DFT results

compound & symmetry & theory & volume [Å³ per atom] \\
\hline
monoclinic MgPbC2N4 & C2/m & PBE & 14.2 \\
monoclinic HfTiSi2 & P2_1/m & MACE-MPA-0 (machine-learned potential) & 16.0 \\